Relaxed structures from a DFT study of the gas-phase oxidative addition Pt(CH3)2(CO)2 + GeH4 → PtH(GeH3)(CH3)2(CO)2

They can include metastable forms and fragments. Learned potentials proposed many of the starting structures.

A free molecule (4 C, 1 Ge, 10 H, 2 O and 1 Pt atoms, singlet), relaxed in ωB97X-D3(BJ):
18
pbc="F F F"
Pt -0.452 0.391 -0.381
C 0.959 1.147 0.991
H 1.564 0.332 1.413
H 1.628 1.879 0.521
H 0.443 1.632 1.832
C -0.867 -1.136 1.091
H -1.901 -1.512 1.041
H -0.19 -1.993 0.969
H -0.706 -0.723 2.098
C -1.837 1.64 0.411
O -2.544 2.368 0.909
C -1.52 -0.541 -1.742
O -2.085 -1.122 -2.532
Ge 1.529 -0.766 -1.163
H 1.97 -1.81 -0.121
H 1.258 -1.505 -2.492
H 2.689 0.214 -1.393
H 0.063 1.504 -1.452
